With MACE-MPA-0 (machine-learned potential), we obtain for SnGe2Se2Te (P3m1) an elastic constant C44 of 13.75 GPa, a Poisson's ratio (Hill average) of 0.299, a longitudinal speed of sound in a polycrystal of 2.865 km/s, a transverse speed of sound in a polycrystal of 1.534 km/s and an elastic Debye temperature of 170.2 K.
Calculations on In3GaSe4 (P3m1) with PET-OMat-S+D3(BJ) (machine-learned potential) yield an elastic constant C44 of 7.16 GPa and a Poisson's ratio (Hill average) of 0.292.
With PET-OMAD-S (machine-learned potential), we obtain for Pd2Pt2SiGe3 (I4mm) an elastic constant C44 of 54.76 GPa, a highest zone-centre vibration of the computed cell of 358.1 cm⁻¹, an energy of mixing from Pd4SiGe3 and Pt4SiGe3 in the I4mm structure of 6.581 meV/atom, a Poisson's ratio (Hill average) of 0.374, a longitudinal speed of sound in a polycrystal of 4.262 km/s and a transverse speed of sound in a polycrystal of 1.911 km/s.
Calculations on Hf2SSe3 (P-3m1) with PET-OMat-S+D3(BJ) (machine-learned potential) yield an elastic constant C44 of 15.13 GPa and a Poisson's ratio (Hill average) of 0.207.
With SevenNet-0+D3(BJ) (machine-learned potential), we obtain for BiSbSe2Te (R-3m) an elastic constant C44 of 16.07 GPa and a Poisson's ratio (Hill average) of 0.355.
Calculations on CoCu2 (I4/mmm) with MEAM (force field) yield an elastic constant C44 of 79.16 GPa, a Poisson's ratio (Hill average) of 0.328, a longitudinal speed of sound in a polycrystal of 5.238 km/s, a transverse speed of sound in a polycrystal of 2.651 km/s and an elastic Debye temperature of 389.9 K.
Calculations on HfW2CrN2 (P4mm) with PET-OMat-S (machine-learned potential) yield an elastic constant C44 of 135.0 GPa, a Poisson's ratio (Hill average) of 0.285, a longitudinal speed of sound in a polycrystal of 5.777 km/s, a transverse speed of sound in a polycrystal of 3.170 km/s and an elastic Debye temperature of 459.5 K.
Calculations on InGaAl2Sb4 (R3m) with DFT-PBEsol yield an elastic constant C44 of 23.20 GPa.
With MACE-MPA-0 (machine-learned potential), we obtain for YScInAlO6 (R3) an elastic constant C44 of 72.07 GPa, a highest zone-centre vibration of the computed cell of 608.0 cm⁻¹, an energy of mixing from Sc2InAlO6 and Y2InAlO6 in the R3 structure of 19.72 meV/atom, a Poisson's ratio (Hill average) of 0.312, a longitudinal speed of sound in a polycrystal of 7.211 km/s and a transverse speed of sound in a polycrystal of 3.770 km/s.
With PET-MAD-S 1.6 (machine-learned potential), we obtain for InGaNAs (R3m) an elastic constant C44 of 31.41 GPa.
With PET-MAD-S 1.6 (machine-learned potential), we obtain for IrCuAl4 (I422) an elastic constant C44 of 21.63 GPa.
Calculations on Mg2In3AlO8 (R-3m) with MACE-MPA-0 (machine-learned potential) yield an elastic constant C44 of 60.41 GPa.
Calculations on BeZn3S3Se (R3m) with PET-MAD-S 1.6 (machine-learned potential) yield an elastic constant C44 of 33.87 GPa.
With MACE-MPA-0 (machine-learned potential), we obtain for TaNbC (P3m1) an elastic constant C44 of 80.13 GPa.
With Stillinger-Weber (force field), we obtain for ordered Cd0.4Zn0.6S0.8Se0.2 (R3m) an elastic constant C44 of 34.82 GPa, a Poisson's ratio (Hill average) of 0.285, a longitudinal speed of sound in a polycrystal of 5.223 km/s, a transverse speed of sound in a polycrystal of 2.862 km/s and an elastic Debye temperature of 337.2 K.
Calculations on ordered Cd0.5Zn0.5Sn0.5Ge0.5O3 (R3) with SevenNet-0 (machine-learned potential) yield an elastic constant C44 of 22.91 GPa, a highest zone-centre vibration of the computed cell of 610.3 cm⁻¹, a Poisson's ratio (Hill average) of 0.312, a longitudinal speed of sound in a polycrystal of 4.806 km/s, a transverse speed of sound in a polycrystal of 2.514 km/s and an elastic Debye temperature of 358.5 K.
With PET-MAD-S 1.6 (machine-learned potential), we obtain for B2GaAl2P5 (R3m) an elastic constant C44 of 60.99 GPa and a highest zone-centre vibration of the computed cell of 719.3 cm⁻¹.
With DFT-r2SCAN, we obtain for CdAs2 (I4_122) an elastic constant C44 of 33.00 GPa and a Poisson's ratio (Hill average) of 0.288.
Calculations on ordered Mg0.5Zn0.5SiO3 (R3) with MACE-MPA-0 (machine-learned potential) yield an elastic constant C44 of 55.90 GPa, a highest zone-centre vibration of the computed cell of 749.5 cm⁻¹, a Poisson's ratio (Hill average) of 0.285, a longitudinal speed of sound in a polycrystal of 8.251 km/s, a transverse speed of sound in a polycrystal of 4.523 km/s and an elastic Debye temperature of 717.0 K.
Calculations on InSiGeNbO8 (I-4m2) with SevenNet-l3i5+D3(BJ) (machine-learned potential) yield an elastic constant C44 of 58.60 GPa, a highest zone-centre vibration of the computed cell of 904.6 cm⁻¹, an energy of mixing from InSi2NbO8 and InGe2NbO8 in the I-4m2 structure of 4.945 meV/atom, a Poisson's ratio (Hill average) of 0.338, a longitudinal speed of sound in a polycrystal of 7.492 km/s and a transverse speed of sound in a polycrystal of 3.711 km/s.
Calculations on ordered InP0.8As0.2 (R3m) with GFN1-xTB (tight binding) yield an elastic constant C44 of 19.40 GPa.
With PET-OMat-S (machine-learned potential), we obtain for RuNiAl2 (P4/mmm) an elastic constant C44 of 104.7 GPa.
Calculations on HfMoN2 (P-6m2) with PET-OMAD-S (machine-learned potential) yield an elastic constant C44 of 150.1 GPa, a Poisson's ratio (Hill average) of 0.253, a longitudinal speed of sound in a polycrystal of 6.623 km/s, a transverse speed of sound in a polycrystal of 3.809 km/s and an elastic Debye temperature of 572.3 K.
With PET-OMat-S (machine-learned potential), we obtain for ordered RuGe0.5Si0.5 (P4/mmm) an elastic constant C44 of 69.02 GPa, a Poisson's ratio (Hill average) of 0.315, a longitudinal speed of sound in a polycrystal of 6.113 km/s, a transverse speed of sound in a polycrystal of 3.174 km/s and an elastic Debye temperature of 446.5 K.